First-principles data

Task: estimate the r2SCAN result for an O atom (bonded to 3 In and 1 Ga; 2.81 Å from the defect) at an O vacancy holding one H (charge +1; as H on metal; the missing O was bonded to 3 In and 1 Ga; nearest metals Ga at 1.8 Å, In at 2.3 Å, In at 2.4 Å, In at 2.8 Å and In at 3.7 Å) in indium gallium oxide (amorphous, 3 In per 1 Ga) (remark: not checked against measurements; a learned potential made the glass; without the cell's charged background, about 0.2 eV higher per unit of positive charge; with the core hole its sign may differ).
Answer: initial-state oxygen 1s core-electron binding energy minus its mean value in the film without defects 0.40 eV and defect-induced initial-state shift in the O 1s binding energy of the same atom 0.11 eV

Task: estimate the r2SCAN result for an O atom (bonded to 2 In and 1 Zn; 3.14 Å from the defect) at interstitial H (charge -1; as H on metal; nearest metals Zn at 1.6 Å, Zn at 1.7 Å, Ga at 2.7 Å, Zn at 3.1 Å and In at 3.1 Å) in a-InGaZnO4 (low density, 5.24 g/cc) (remark: not checked against measurements; a learned potential made the glass; usually not the lowest form at this charge; without the cell's charged background, about 0.2 eV higher per unit of positive charge; with the core hole its sign may differ).
Answer: initial-state oxygen 1s core-electron binding energy minus its mean value in the film without defects -0.48 eV and defect-induced initial-state shift in the O 1s binding energy of the same atom -0.22 eV